AuInO2 (R-3m)
functional: r2SCAN
root-mean-square displacement of Au along one axis at 298 K: 0.096 Å
root-mean-square displacement of In along one axis at 298 K: 0.081 Å
root-mean-square displacement of O along one axis at 298 K: 0.086 Å

KPdPS4 (P42/mnm)
functional: r2SCAN+rVV10
root-mean-square displacement of K along one axis at 298 K: 0.203 Å
root-mean-square displacement of Pd along one axis at 298 K: 0.156 Å
root-mean-square displacement of P along one axis at 298 K: 0.162 Å
root-mean-square displacement of S along one axis at 298 K: 0.177 Å

strontium thiocyanate (Sr(SCN)2) (C2/c)
functional: r2SCAN
root-mean-square displacement of Sr along one axis at 298 K: 0.118 Å
root-mean-square displacement of C along one axis at 298 K: 0.127 Å
root-mean-square displacement of N along one axis at 298 K: 0.142 Å
root-mean-square displacement of S along one axis at 298 K: 0.166 Å

Sr4MgFe2O6S2 (P-4m2)
functional: r2SCAN
root-mean-square displacement of Sr along one axis at 298 K: 0.080 Å
root-mean-square displacement of Mg along one axis at 298 K: 0.093 Å
root-mean-square displacement of Fe along one axis at 298 K: 0.067 Å
root-mean-square displacement of O along one axis at 298 K: 0.089 Å
root-mean-square displacement of S along one axis at 298 K: 0.092 Å

Cr2S3 (P21/m)
functional: r2SCAN
root-mean-square displacement of Cr along one axis at 298 K: 0.075 Å
root-mean-square displacement of S along one axis at 298 K: 0.078 Å

Rb2GeS3 (C2/m)
functional: r2SCAN+rVV10
root-mean-square displacement of Rb along one axis at 298 K: 0.171 Å
root-mean-square displacement of Ge along one axis at 298 K: 0.130 Å
root-mean-square displacement of S along one axis at 298 K: 0.161 Å

Cs3ZnH5 (I4/mcm)
functional: r2SCAN
root-mean-square displacement of Cs along one axis at 298 K: 0.184 Å
root-mean-square displacement of Zn along one axis at 298 K: 0.154 Å
root-mean-square displacement of H along one axis at 298 K: 0.233 Å

NaVSi2O6 (C2/c)
functional: r2SCAN+U
root-mean-square displacement of Na along one axis at 298 K: 0.108 Å
root-mean-square displacement of V along one axis at 298 K: 0.060 Å
root-mean-square displacement of Si along one axis at 298 K: 0.060 Å
root-mean-square displacement of O along one axis at 298 K: 0.078 Å

BaIn2Te2Se2 (Cccm)
functional: r2SCAN+rVV10
root-mean-square displacement of Ba along one axis at 298 K: 0.130 Å
root-mean-square displacement of In along one axis at 298 K: 0.128 Å
root-mean-square displacement of Te along one axis at 298 K: 0.127 Å
root-mean-square displacement of Se along one axis at 298 K: 0.125 Å

Cu2WSe4 (I-42m)
functional: r2SCAN+rVV10
root-mean-square displacement of Cu along one axis at 298 K: 0.125 Å
root-mean-square displacement of W along one axis at 298 K: 0.092 Å
root-mean-square displacement of Se along one axis at 298 K: 0.117 Å

Ca2PtN2 (I4/mmm)
functional: r2SCAN
root-mean-square displacement of Ca along one axis at 298 K: 0.079 Å
root-mean-square displacement of Pt along one axis at 298 K: 0.076 Å
root-mean-square displacement of N along one axis at 298 K: 0.084 Å

BaLu2O4 (Pnma)
functional: r2SCAN
root-mean-square displacement of Ba along one axis at 298 K: 0.076 Å
root-mean-square displacement of Lu along one axis at 298 K: 0.064 Å
root-mean-square displacement of O along one axis at 298 K: 0.078 Å

VSbSe3 (Pnma)
functional: r2SCAN+rVV10
root-mean-square displacement of V along one axis at 298 K: 0.093 Å
root-mean-square displacement of Sb along one axis at 298 K: 0.128 Å
root-mean-square displacement of Se along one axis at 298 K: 0.105 Å

MgSnTeO6 (P-31c)
functional: r2SCAN
root-mean-square displacement of Mg along one axis at 298 K: 0.083 Å
root-mean-square displacement of Sn along one axis at 298 K: 0.065 Å
root-mean-square displacement of Te along one axis at 298 K: 0.056 Å
root-mean-square displacement of O along one axis at 298 K: 0.075 Å

CsCl-type ruthenium monosilicide (Pm-3m)
functional: r2SCAN
root-mean-square displacement of Ru along one axis at 298 K: 0.053 Å
root-mean-square displacement of Si along one axis at 298 K: 0.063 Å

Ca4AsPO (I4mm)
functional: r2SCAN
root-mean-square displacement of Ca along one axis at 298 K: 0.106 Å
root-mean-square displacement of As along one axis at 298 K: 0.089 Å
root-mean-square displacement of P along one axis at 298 K: 0.094 Å
root-mean-square displacement of O along one axis at 298 K: 0.105 Å